gaseous PtI3 / PBE0-D3(BJ) / shortest Pt-I distance (centre to ligand) 2.462 Å / longest Pt-I distance (centre to ligand) 2.492 Å / intrinsic atomic orbital charge on the central Pt 0.36 e / Bader charge on the central Pt 0.07 e